Computed values

| Compound | Space group | System | Method | Lowest optical phonon at the zone centre (negative if imaginary) [cm⁻¹] |
|---|---|---|---|---|
| MgBi2Te4 | R-3m | +2.4% shear strain between [0001] and [1-100] | GFN1-xTB (tight binding) | 23.79 |
| orthorhombic NiCuIn | Imma | - | SevenNet-0 (machine-learned potential) | -36.59 |
| TiIrNiGe | I-4m2 | - | r²SCAN | 121.6 |
| tetragonal Ti₃Au | P4/mmm | - | MACE-MPA-0 (machine-learned potential) | 100.8 |